Q: What does DD-r2SCAN give for an Y-on-Mg substitution in MgO (lowest-energy structure taken separately for each charge) (remark: not checked against measurements)?
A: The relaxation volume at charge +1, Fermi level at the top of the valence band is 12.7 Å^3, the defect relaxation volume in charge state +1 at EF = E_CBM is 23.1 Å^3, the gradient of formation energy against tensile biaxial strain, (001) plane, charge +1, p-type limit (EF at VBM) is -201 meV/% and the rate of change of formation energy with axial tensile strain, stress applied along [110] only, charge +1, electron chemical potential at the valence band maximum is -94 meV/%.

Q: What does HSE06 give for Cu on Hf's site in monoclinic HfO2 (P21/c) (in its lowest form at each charge) (remark: the spin is unsure; not checked against measurements)?
A: The relaxation volume at charge -1, Fermi level at the top of the valence band is -2.1 Å^3 and the defect relaxation volume in charge state -1 at EF = E_CBM is -2.2 Å^3.

Q: What does HSEsol give for a Mg-on-Al substitution in corundum (Al2O3) (lowest-energy structure taken separately for each charge) (remark: not checked against measurements)?
A: The relaxation volume at charge +1, Fermi level at the top of the valence band is 6.7 Å^3 and the defect relaxation volume in charge state +1 at EF = E_CBM is 14.7 Å^3.

Q: What does HSE06 give for interstitial Ar in bixbyite In2O3 (Ia-3) (in the lowest form on its migration path) (remark: not checked against measurements)?
A: The Ω_rel at q = 0 is 21.7 Å^3.

Q: What does r2SCAN (VASP) give for Te_Si at the (111) intrinsic stacking fault in Si (Fd-3m) (q = 0)?
A: The relaxation volume at a bulk-like site far from the fault plane is 10.7 Å^3.

Q: What does r²SCAN give for a C-on-O substitution next to a Si-on-Ga substitution in β-Ga2O3 (C2/m) (lowest-energy structure taken separately for each charge) (remark: not checked against measurements)?
A: The relaxation volume at charge -1, Fermi level at the top of the valence band is 3.8 Å^3, the defect relaxation volume in charge state -1 at EF = E_CBM is -3.4 Å^3, the gradient of formation energy against tensile biaxial strain, (001) plane, charge -1, p-type limit (EF at VBM) is -81 meV/% and the rate of change of formation energy with axial tensile strain, stress applied along [100] only, charge -1, electron chemical potential at the valence band maximum is -61 meV/%.

Q: What does r²SCAN give for an Ag-on-Al substitution in AlNi (Pm-3m)?
A: The Ω_rel (supercell size: 216 sites) is 4.6 Å^3, the minimum interatomic distance between the defect atom and Ni is 2.60 angstrom and the Bader charge of the Ag defect atom is -0.46 e.

Task: estimate the r²SCAN result for Ca on Si's site in 4H-SiC (P63mc) (in its lowest form at each charge) (remark: not checked against measurements).
Answer: relaxation volume at charge -2, Fermi level at the top of the valence band 15.0 Å^3, defect relaxation volume in charge state -2 at EF = E_CBM 14.3 Å^3, gradient of formation energy against tensile biaxial strain, (001) plane, charge -2, p-type limit (EF at VBM) -374 meV/% and rate of change of formation energy with axial tensile strain, stress applied along [100] only, charge -2, electron chemical potential at the valence band maximum -150 meV/%